DFT results

Sc4GaAl3N8 (#160) | HSE06 | CBM effective mass 0.42 m₀